Computed values

LaCuS2 [Pnma], (100) surface, 14.3 Å film by DFT-r2SCAN => CBM depth below vacuum 3.1 eV
Pb4 S5 Sn1(110) surface [I4/m], 13.1 Å film by r²SCAN+rVV10 => CBM depth below vacuum 3.2 eV
W2STe3 [Pm], sheet, 1 layer by r²SCAN+D3(BJ) (remark: doubtful) => CBM depth below vacuum 4.8 eV
Al1 F6 Na1 Tl2(110) surface [Fm-3m], 11.7 Å film by HSEsol+SOC => CBM depth below vacuum 2.6 eV
Ba2 Bi1 K1 O5(010) surface [Immm], 12.9 Å film by r²SCAN+rVV10 => CBM depth below vacuum 3.6 eV
Br1 Li1 O2 Po1(001) surface [P21/m], 7.2 Å film by DFT-HSE06 => CBM depth below vacuum 3.8 eV
Ca1 S5 Sn2 [Pmmn], 2D sheet, 3 layers by r²SCAN+D3(BJ) => CBM depth below vacuum 4.9 eV
Cd2 Mg1 S1 Te2(010) surface [Cm], 8.8 Å film by DFT-HSE06 => CBM depth below vacuum 3.5 eV
RbHS [Cmcm], (100) surface, 7.3 Å film by BLYP => CBM depth below vacuum 1.2 eV
Cs1 Rb1 Sb1 Tl1(010) surface [Imm2], 12.4 Å film by HSEsol => CBM depth below vacuum 1.5 eV
Mo1 S1 Se1 [R3m], 2D sheet, 4 layers by rVV10 (remark: doubtful) => CBM depth below vacuum 3.9 eV
SrCaGe [F-43m], (110) surface, 5.2 Å film by PBEsol+D3(BJ) => CBM depth below vacuum 1.4 eV
As2 Au1 Cs3 K2, (11-20) surface slab, about 9 Å thick (on the ordered crystal's own axes) by DFT-r2SCAN => CBM depth below vacuum 1.9 eV
Cl1 La1 O2 Pb1(001) surface [P21/m], 15.8 Å film by DFT-PBEsol => CBM depth below vacuum 2.1 eV
Ag2 Cl3 Rb1(010) surface [Immm], 8.2 Å film by DFT (LDA) => CBM depth below vacuum 4.0 eV
Ag1 Al1 Hg2 Se4(100) surface [I-42m], 15.0 Å film by rMS-RPBEl => CBM depth below vacuum 4.9 eV
Cs1 Ge1 S5 Ta1(100) surface [P-1], 13.2 Å film by SG4 => CBM depth below vacuum 3.7 eV
C1 Ge3 Si4(11-20) surface [P3m1], 9.2 Å film by r²SCAN+rVV10 => CBM depth below vacuum 4.6 eV
Cl6 Na1 Rb2 Rh1(10-10) surface [P-3m1], 18.0 Å film by mBEEF => CBM depth below vacuum 3.4 eV
Bi1 Br1 Mg1 S2(100) surface [C2/m], 18.9 Å film by HISS => CBM depth below vacuum 3.7 eV
As2 Ba1 Ca1 Cd1(010) surface [Cmc21], 8.8 Å film by DFT-HSE06 => CBM depth below vacuum 1.6 eV
YCuO3 [Pbcm], (010) surface, 18.2 Å film by DFT-r2SCAN => CBM depth below vacuum 4.8 eV
I2 S2 Zr1 [P-1], 2D sheet, 1 layer by HISS => CBM depth below vacuum 4.3 eV
Pb3SnS4 [C2/m], (010) surface, 4.1 Å film by DFT-HSE06 => CBM depth below vacuum 2.9 eV